{"formula": "matlockite-type GdOCl", "case": "(100) facet, 3.9 Å film", "xc": "HSE03", "CBM depth below vacuum [eV]": 1.93}
{"formula": "F2 O6 P2 Te1", "sg": "P-3", "case": "2D form, 1 layer", "xc": "rev-vdW-DF2", "CBM depth below vacuum [eV]": 3.78}
{"formula": "AgInHfS3", "sg": "Cmcm", "case": "(010) surface, 15.0 Å film", "xc": "DFT-PBEsol", "CBM depth below vacuum [eV]": 4.51}
{"formula": "H1 I1 O1 Sr1", "sg": "Pnma", "case": "(010) facet, 8.4 Å film", "xc": "HSE12+SOC", "CBM depth below vacuum [eV]": 1.32}
{"formula": "Al3 Ga1 N2 P2", "sg": "P3m1", "case": "(11-20) facet, 5.2 Å film", "xc": "r2SCAN+rVV10", "CBM depth below vacuum [eV]": 3.98}
{"formula": "Mo4 S4 Se6 W1", "sg": "Cm", "case": "2D form, 1 layer", "xc": "rVV10", "remark": "doubtful", "CBM depth below vacuum [eV]": 4.27}
{"formula": "Ag2 Ca1 Ge1 S4", "sg": "I222", "case": "(100) facet, 16.9 Å film", "xc": "BEEF-vdW", "CBM depth below vacuum [eV]": 4.84}
{"formula": "MgLu2TiO6 (magnesium lutetium titanium oxide)", "sg": "P21/c", "case": "(010) facet, 8.3 Å film", "xc": "DFT-HSE06", "CBM depth below vacuum [eV]": 2.31}
{"formula": "SrAg2Te2", "sg": "I4/mmm", "case": "(100) surface, 4.2 Å film", "xc": "DFT-HSE06", "CBM depth below vacuum [eV]": 3.14}
{"formula": "Sc2AlNbO7 (scandium aluminum niobium oxide)", "sg": "Cm", "case": "(010) facet, 4.4 Å film", "xc": "HSEsol", "CBM depth below vacuum [eV]": 1.51}
{"formula": "Sr4SSe3", "sg": "P2/c", "case": "(010) surface, 8.7 Å film", "xc": "DFT-HSE06", "CBM depth below vacuum [eV]": 1.98}
{"formula": "Bi1 Sb2 Sc1 Se6", "sg": "Cm", "case": "2D form, 2 layers", "xc": "HSE06+D3", "remark": "doubtful", "CBM depth below vacuum [eV]": 4.34}
{"formula": "As3 Ga5 P1 Sb1", "sg": "Imm2", "case": "(010) facet, 8.1 Å film", "xc": "HSE03", "CBM depth below vacuum [eV]": 3.81}
{"formula": "Bi2 S3 Sb2 Te3", "case": "2D form", "xc": "DFT-PBEsol", "CBM depth below vacuum [eV]": 4.95}
{"formula": "As1 In2 P1", "sg": "Pmn21", "case": "(100) facet, 6.3 Å film", "xc": "DFT (LDA)", "CBM depth below vacuum [eV]": 4.68}
{"formula": "SrNiF6", "sg": "R-3m", "case": "(11-20) surface, 7.1 Å film", "xc": "PBEsol+U", "CBM depth below vacuum [eV]": 7.30}
{"formula": "BeZnS2", "case": "(010) film, about 7 Å thick ({110} on the underlying cubic axes)", "xc": "DFT-PBEsol", "CBM depth below vacuum [eV]": 3.31}
{"formula": "LiBa2AgP2", "sg": "P-6m2", "case": "(11-20) surface, 4.4 Å film", "xc": "DFT-r2SCAN", "CBM depth below vacuum [eV]": 1.69}
{"formula": "Zn2In2O5 (zinc indium oxide)", "sg": "R3m", "case": "(11-20) facet, 3.4 Å film", "xc": "PBEsol+D3", "CBM depth below vacuum [eV]": 4.60}
{"formula": "KHO", "sg": "P21/c", "case": "(010) surface, 9.8 Å film", "xc": "optB88-vdW", "CBM depth below vacuum [eV]": 0.62}
{"formula": "GaAlSb2", "sg": "Pca21", "case": "(110) surface, 10.6 Å film", "xc": "MVS", "CBM depth below vacuum [eV]": 4.06}
{"formula": "InAlS3 (indium aluminum sulfide)", "sg": "Cmc21", "case": "2D form, 3 layers", "xc": "r2SCAN+D3(BJ)", "CBM depth below vacuum [eV]": 4.51}
{"formula": "BaInTaO5", "sg": "C2/c", "case": "(110) surface, 11.0 Å film", "xc": "r2SCAN+D3(BJ)-ATM", "CBM depth below vacuum [eV]": 2.31}
{"formula": "Cl1 Co1 H1 O1", "sg": "P63mc", "case": "(11-20) facet, 6.6 Å film", "xc": "DFT-r2SCAN", "CBM depth below vacuum [eV]": 4.82}